At the r2SCAN on r2SCAN+rVV10 geometries level, 2H-phase WS2 (P63/mmc) with 2% V-for-W substitution (dopant concentration 3.7×10²⁰ cm⁻³) (neutral dopants periodically arranged in the layered bulk, cell fixed to the undoped r2SCAN+rVV10 one, spin-orbit interaction omitted) (remark: not checked against measurements) shows a free-hole-to-acceptor ratio p/NA of 1.